KICl2 [P4/mmm]
functional: r²SCAN
density: 2.74 g/cm³
energy above competing phases: 48 meV/atom
cohesive energy: 2.39 eV/atom

Zr2AsTe [P63/mmc]
functional: r²SCAN
density: 7.03 g/cm³
energy above competing phases: -7 meV/atom
cohesive energy: 5.32 eV/atom
states at Fermi level: 0.42 per eV per atom